{"compound": "reaction Al(N(CH3)2)2(Cp)* → Al(N(CH3)2)(Cp)* + N(CH3)2* on Al-terminated Al3Ta(110)", "method": "r²SCAN+rVV10//rev-vdW-DF2", "remark": "the same calculation in rev-vdW-DF2 missed its lab check", "activation barrier from the adsorbed reactant [eV]": 0.65, "energy of the transition state relative to the gas-phase reactant [eV]": -2.59}
{"compound": "anatase TiO2", "space_group": "I41/amd", "system": "Ti-site Al, charge +1, spin 1, about Cs symmetry, nucleus: Al with 6 O at 1.87 to 2.06 Å, part of the defect, 1.98 Å from the atom with the most spin", "method": "PBEsol on HSE06 geometries", "remark": "a lower, rearranged state exists", "net spin on the atom (in its Voronoi cell) [electrons]": -0.010}
{"compound": "CH3CH2CH3 adsorbed on Rh(211)", "method": "rev-vdW-DF2", "remark": "this method missed its lab check on binding energies", "harmonic free energy of adsorption at 10 Pa (200 °C) [eV]": 0.59, "harmonic free energy of adsorption at 10 Pa (300 °C) [eV]": 0.82, "harmonic free energy of adsorption at 10 Pa (400 °C) [eV]": 1.05}
{"compound": "inward migration of F at the C54-TiSi2(111) surface with Si termination", "system": "axes a < b < c, the most weakly bound atom of an adsorbed layer of 10.3 F atoms/nm² (7 per cell), with the others left on the surface, from its most stable site up to 2.15 Å deep to that 2.15 to 4.3 Å deep", "method": "r²SCAN+rVV10 on rescaled rev-vdW-DF2 geometries", "remark": "not checked against measurements; the clean surface is partly reconstructed; the layer reconstructs the surface, and other reconstructions may be lower; the saddle leads to a state with a displaced host atom", "overall barrier (without zero-point energy) [eV]": 0.40}
{"compound": "amorphous HfO2 with 6.7 OH/nm²", "system": "H2O adsorbed on a full inhibitor layer of methanesulfonic acid (bound by MeSO3H + OH* → CH3SO3* + H2O; 4.2 per nm²), simulation cell cross-section 1.19 nm²", "method": "transition-state theory on r²SCAN+rVV10", "remark": "this method missed its lab check on layers' densities and losses; one patch of a glass that a learned potential made", "Arrhenius activation energy of molecular desorption (250 °C) [eV]": 0.90, "log10 of the prefactor of molecular desorption in s⁻¹ (250 °C)": 16.6, "log10 of the rate constant of molecular desorption in s⁻¹ (150 °C)": 5.8, "log10 of the rate constant of molecular desorption in s⁻¹ (250 °C)": 7.9, "log10 of the rate constant of molecular desorption in s⁻¹ (350 °C)": 9.3, "log10 of the rate constant of molecular desorption in s⁻¹ (450 °C)": 10.2}
{"compound": "amorphous SiO2 with 4.1 OH groups/nm²", "system": "O atom (in C8H20HfO4; bonded to C and Hf, and to Si of the surface) of reacted Hf(OEt)4 (split into C6H15HfO3 (on O) and C2H5O (on Si)), coverage = 0.34/nm2", "method": "r²SCAN ΔSCF on r²SCAN+rVV10 geometries", "remark": "its lab check passed, but had no case like this; one small patch, and a learned potential made the glass; the surface is metastable, as it has a lower form; other products may be lower", "core-level O 1s binding energy (from the vacuum level of the adsorbate-free surface, calibrated to one measured line) [eV]": 538.32, "core-level O 1s binding-energy shift (relative to the substrate's own line) [eV]": 0.12, "initial-state part of the O 1s shift (relative to the substrate's own line) [eV]": 0.29, "final-state (screening) part of the O 1s shift (relative to the substrate's own line) [eV]": -0.17}
{"compound": "180° polarization domain wall on (10-10) in wurtzite-structure SiC", "system": "zigzag inversion domain boundary of IDB* type, (0001) biaxial strain of -4%", "method": "r²SCAN+rVV10", "remark": "not checked against measurements; the path didn't fully converge", "barrier for the whole wall to move one step [mJ/m²]": 1248.9, "field that removes the barrier for the whole wall to move at 0 K [MV/cm]": 47}
{"compound": "clean tungsten (110) surface", "system": "reaction Hf(NEtMe)4 → Hf(NEtMe)3* + NEtMe* (Hf(NEtMe)4 = tetrakis(ethylmethylamido)hafnium) at a full inhibitor layer of (dimethylamino)trimethylsilane (bound by SiMe3(NMe2) → SiC5H14N* + ½ H2; 2.0 per nm²), simulation cell cross-section 1.48 nm²", "method": "r²SCAN+rVV10", "remark": "the inhibitors move aside, over an unknown barrier", "reacting Hf-N distance at the transition state [Å]": 2.93, "reacting N-W distance at the transition state [Å]": 2.27}
{"compound": "V_O in a-Ga2O3", "system": "structure 1, 180 atoms per cell", "method": "DD-PBE0 + transition-state theory with r²SCAN prefactors", "remark": "a learned potential made the glass; not checked against measurements; the highest saddle's energy is only estimated", "activation energy of the defect's diffusivity (charge +2, 100 to 400 °C) [eV]": 2.01, "log10 of the diffusivity's Arrhenius prefactor in cm²/s (charge +2, 100 to 400 °C)": -0.8}
{"compound": "InGaZnO4 quenched into the amorphous state at 270 K ps⁻¹", "system": "In atom (bonded to 6 O; 2.68 Å from the defect) at interstitial H (charge +1; as a hydroxyl; nearest metals Ga at 2.4 Å, Ga at 2.6 Å, In at 2.7 Å, In at 2.8 Å and Ga at 2.9 Å)", "method": "r²SCAN", "remark": "such values missed their lab check, which had only other elements; a learned potential made the glass", "quadrupole coupling C_Q of ¹¹⁵In [MHz]": 233, "field-gradient asymmetry η": 0.78}
{"compound": "pristine CoSi2(111) terminated by a complete Si–Co–Si triple layer", "system": "surface Si atom (bonded to 3 Co and 3 Si, and to F of the adsorbate; 0.1 Å below the adsorbate-free surface's top heavy atom; one of 2 alike) beside reacted XeF2 (split into Xe (with no bond to the surface) and 2 × F (on Si)), coverage = 0.91/nm2", "method": "RPBE ΔSCF on r²SCAN+rVV10 geometries", "remark": "its lab check passed, but had no case like this; other products may be lower", "core-level Si 2p3/2 binding energy (from the Fermi level, calibrated to one measured line) [eV]": 99.84, "core-level Si 2p3/2 binding-energy shift (relative to the substrate's own line) [eV]": 0.34}
{"compound": "hydrolysis of the Si–O bond in the SiO2 cluster model Si(OH)2F-OSiH3 by H2O in aqueous solution", "system": "model with 3 extra explicit waters, reacting associatively in pure water", "method": "DLPNO-CCSD(T)/CBS//B3LYP-D4 plus ωB97M-V/SMD solvation", "remark": "this method missed its lab check", "Gibbs energy barrier at 25 °C (largest rise from the reactants or any minimum reached first) [kJ/mol]": 61.4, "log10 of the Eyring rate per bond in s⁻¹ (25 °C, in pure water)": 2.0}
{"compound": "free pair of neutral sulfur and palladium atoms", "system": "lowest-energy electronic solution found", "method": "scalar-relativistic r²SCAN", "highest occupied orbital energy (1.2 Å apart) [eV]": -5.27, "highest occupied orbital energy (1.3 Å apart) [eV]": -5.43, "highest occupied orbital energy (1.4 Å apart) [eV]": -5.52, "highest occupied orbital energy (1.5 Å apart) [eV]": -5.57, "highest occupied orbital energy (1.6 Å apart) [eV]": -5.59, "highest occupied orbital energy (1.8 Å apart) [eV]": -5.58}
{"compound": "wurtzite GaN", "space_group": "P63mc", "system": "interstitial F, net spin 0 μB at charge +1 and 1 μB at charge 0", "method": "HISS", "remark": "a lower electronic state was found; one charge is never the lowest (negative U); such values missed their lab check", "relaxation energy (charge +1, from the geometry of charge 0) [eV]": 2.08}
{"compound": "gas-phase dissociative ionization e⁻ + ZrF2(NMe2) → ZrF(NMe2) + F⁺ + 2 e⁻", "method": "PBE0-D3(BJ)//ωB97X-D3(BJ)", "remark": "not checked against measurements; a ground state's spin is unsure", "thermochemical threshold energy at 0 K [eV]": 24.29}
{"compound": "aqueous cleavage of the Si-O bond of Si(OH)2F-OSi(OH)3 (a cluster model of SiO2) by water (helped by NH4⁺)", "system": "3 additional explicit water molecules, 1 M etchant, associative mechanism", "method": "PBE0-D3(BJ)/SMD//B3LYP-D4", "remark": "this method missed its lab check", "Gibbs energy barrier at 25 °C (largest rise from the reactants or any minimum reached first) [kJ/mol]": 55.5, "log10 of the Eyring rate per bond in s⁻¹ (25 °C, 1 mol/L of etchant)": 3.1}
{"compound": "gaseous W(iPr)Cl4", "system": "name: tetrachloro(isopropyl)tungsten", "method": "ωB97M-V//ωB97X-D3(BJ)", "remark": "not checked against measurements; a ground state's spin is unsure", "adiabatic ionization energy [eV]": 8.15}
{"compound": "gaseous Nb(NMe2)2⁺", "system": "triplet, cation of: bis(dimethylamido)niobium", "method": "PBE0-D3(BJ)//ωB97X-D3(BJ)", "remark": "the singlet is spin-contaminated, so the true gap is probably about twice this", "electronic energy of the singlet relative to the triplet [eV]": 0.28}
{"compound": "BuSH adsorbed on Si(100)-(2×1), with one OH and one H on each dimer, and every OH on the same side of the row", "system": "molecularly adsorbed at 0.85 per nm²", "method": "r²SCAN+rVV10", "remark": "not checked against measurements", "adsorption energy (negative if bound) [eV]": -0.66}
{"compound": "SnS-structured monolayer GeSe", "system": "armchair lattice constant changed by +4%, zigzag unchanged, internal coordinates relaxed from a polar input structure", "method": "GGA-PBEsol", "remark": "not checked against measurements", "valence band maximum relative to the vacuum above [eV]": -4.527, "conduction band minimum relative to the vacuum above [eV]": -3.515}
{"compound": "SiCl4 on the 2×1 Ge(100) surface, each dimer half OH- and half H-terminated, with the OH ends all on one side of the row", "system": "molecularly adsorbed at 0.78 per nm²", "method": "r²SCAN+rVV10", "remark": "at best metastable, as a reacted form is lower in r2SCAN+rVV10", "shortest bond from adsorbate Si to surface O [Å]": 1.72, "shortest hydrogen bond (O-H···Cl, from the surface's H to the acceptor) [Å]": 2.42, "largest change in Si-Cl bond length on adsorption [Å]": 0.307}
{"compound": "NH2 adsorbed on the Ir(211) surface", "method": "rev-vdW-DF2", "net Bader charge on the adsorbate [e]": -0.22, "work function change on adsorption (one adsorbate per 1.09 nm²) [eV]": -0.56, "highest harmonic wavenumber of the adsorbate [cm-1]": 3450}
{"compound": "isolated slab with 4 metal-atom layers built from bulk non-polar Pbcn Hf0.5Zr0.5O2 in the (100) orientation", "system": "4.9 x 5.7 x 5.2 Å reference cell for hkl, interleaved Hf and Zr planes, uncovered surfaces", "method": "one-shot HSE06 on r²SCAN+rVV10 orbitals and geometries", "remark": "not checked against measurements; the k-mesh can miss a band edge", "ionisation energy (mean of both faces) [eV]": 8.32, "electron affinity (mean of both faces) [eV]": 2.74, "calculated band gap (counting any surface states) [eV]": 5.58}
{"compound": "[Zn(C2H8N2)(OH)(H2O)2]+ in water", "system": "distorted trigonal bipyramidal, singlet, ligand bound by 2 amine N; ligand, in any protonation state: ethylenediamine", "method": "B3LYP-D4/C-PCM with no outer waters", "highest harmonic wavenumber [cm-1]": 3838}
{"compound": "amorphous mixed oxide of indium, gallium and zinc in the atomic proportions 2:2:1", "system": "Ga atom (bonded to 4 O at 1.81 to 1.90 Å), melt-quench model no. 5, without defects", "method": "r²SCAN", "remark": "such values missed their lab check; a learned potential made the glass; the sign means little, as η is near 1", "quadrupole coupling C_Q of ⁷¹Ga [MHz]": 21.8, "field-gradient asymmetry η": 0.90}
{"compound": "MoOI3 adsorbed on Si-terminated hexagonal MoSi2(10-11)", "method": "r²SCAN+rVV10//rev-vdW-DF2", "remark": "the same calculation in rev-vdW-DF2 missed its lab check; the surface itself rearranges", "adsorption energy (negative if bound) [eV]": -3.88, "formation energy (against Mo(s), HI(g), H2O(g) and H2(g)) [eV]": -4.70}
{"compound": "CClBrI + F⁻ channel of DEA to gaseous CFClBrI", "method": "ωB97M-V//ωB97X-D3(BJ)", "remark": "not checked against measurements", "thermochemical threshold energy at 0 K [eV]": 1.10}
{"compound": "conversion of surface-bound Al(CH3)3Cl and RuCl(CO)3 into surface-bound Ru(CH3)Cl(CO)3 and Al(CH3)2Cl on Ru(0001)", "method": "harmonic transition-state theory on rev-vdW-DF2", "remark": "this method missed its lab check on barriers; close to its periodic image, so may depend on the cell's size; the barrier may be far too high, as the path may not begin at the reactant's lowest pose; the path may not begin at the reactant's pose; only an estimate, as no saddle converged", "log10 of the backward rate constant in s⁻¹ (300 °C, per site at unit coverages)": 0.4}
{"compound": "c-In2O3", "system": "O-site S, charge +3, spin 1/2, about C1 symmetry, nucleus: In with 5 O at 2.07 to 2.20 Å and 1 S at 2.61 Å, 2.61 Å from the atom with the most spin", "method": "HSE", "remark": "this charge is never the stable one", "quadrupole coupling eQVzz/h of ¹¹⁵In [MHz]": 160, "field-gradient asymmetry η": 0.31, "net spin on the atom (in its Voronoi cell) [electrons]": -0.003, "net s spin on the atom (in its PAW sphere) [electrons]": -0.003, "net p spin on the atom (in its PAW sphere) [electrons]": -0.003, "net d spin on the atom (in its PAW sphere) [electrons]": 0.001}
{"compound": "Hf0.5Zr0.5O2 in the monoclinic P21/c phase with cation-site fractions of 6.25% Al and 6.25% Sc and a compensating O-site vacancy fraction of 3.12%", "system": "zero external stress, random alloy modelled by one Hf14Zr14Al2Sc2O62 SQS", "method": "r²SCAN+rVV10", "remark": "not checked against measurements; a more distorted form of the stress-free polar phase is lower", "energy relative to the polar Pca21 phase [meV per formula unit]": -40.0}
{"compound": "bond-breaking step that turns adsorbed NH3 into adsorbed NH2 plus hydrogen adatom on N/Ti-terminated TiN(100)", "method": "RPBE//rev-vdW-DF2", "remark": "not checked against measurements", "reaction energy (each species adsorbed separately) [eV]": 0.67}
{"compound": "β-Si3N4(0001) surface with 6.0 NH2 and 6.0 NH groups per nm²", "system": "F atom (in F4H2MoN; bonded to Mo; accepting an H bond from N; one of 3 alike) of the adsorbed product of the step N-MoF5* + NH3 → N-MoF4(NH2)* + HF (earlier: MoF6 binds at N-H and loses F as HF), coverage = 0.67/nm2", "method": "HSE06 ΔSCF on r²SCAN+rVV10 geometries", "remark": "not checked against measurements; the product may have lower forms", "core-level F 1s binding-energy shift (relative to F bonded to Mo in gaseous MoF6) [eV]": -5.54}